{"compound": "Al3Ga3N2P3As", "space_group": "#8", "method": "PBEsol", "energy of mixing from Ga6N2P3As and Al6N2P3As in the Cm structure [meV/atom]": 9.071}